Computed values

When I replacing Se (ISe) in Zn₇S₄Se₃ (R3) (on 1 of 6 sublattice sites) is calculated with SevenNet-l3i5+D3(BJ) (machine-learned potential), the substitution energy E_sub is 0.3 eV.

When the neutral Nb vacancy (VNb) (14-fold site) in Nb₄Ru₅Zn (P4/mmm) (supercell of 40 atoms) is calculated with DFT-PBEsol, the electronic density of states near the Fermi level (within about 0.4 eV) is 0.809 states/eV per atom.

We ran r²SCAN+D3(BJ) on Ag₅Cu₄ (P3̄m1) and found that its electronic density of states near the Fermi level (within about 0.4 eV) is 0.274 states/eV per atom.

When Cs₃RbSc₄S₈ (R3m) is calculated with WC (remark: doubtful), the directionally averaged hole effective mass (harmonic mean) is 0.562 mₑ.